{"compound": "bare RuAl(110)", "system": "surface Ru atom (bonded to 6 Al and 4 Ru, and to N of the adsorbate; 0.1 Å above the adsorbate-free surface's top heavy atom) beside intact adsorbed NH3, coverage 1.00 per nm²", "method": "RPBE ΔSCF on r²SCAN+rVV10 geometries", "remark": "its lab check passed, but had no case like this", "core-level Ru 3d5/2 binding-energy shift (relative to the substrate's own line) [eV]": 0.20}